DFT results

| crystal | case | method | remark | host-core-aligned shift of the valence band maximum (VBM) with doping [eV] | Bloch character retained by the valence band edge [%] | percentage contribution of tin to the valence band maximum (VBM) [%] | dopant-induced CB edge shift (host-core reference) [eV] | CBM spectral weight [%] | Sn contribution to the conduction band minimum [%] |
|---|---|---|---|---|---|---|---|---|---|
| cubic BN (F-43m) with Sn on 1.56% of the B sites (1.3×10²¹ cm⁻³) | periodic array of neutral dopants, at the undoped r2SCAN lattice, no spin-orbit coupling | LAK on r2SCAN geometries | not checked against measurements | -0.012 | 96 | 1.2 | -0.134 | 97 | 8.1 |